With r2SCAN, we obtain for an In atom (bonded to 5 O; 3.94 Å from the defect) at an O vacancy (charge +2; the missing O was bonded to 4 In; nearest metals In at 2.1 Å, In at 2.4 Å, In at 2.6 Å, In at 3.1 Å and In at 3.1 Å) in amorphous oxide of In and Zn in the atomic ratio 5:1 (remark: such values missed their lab check, which had only other elements; a learned potential made the glass) a quadrupole coupling C_Q of ¹¹⁵In of -197 MHz and a field-gradient asymmetry η of 0.55.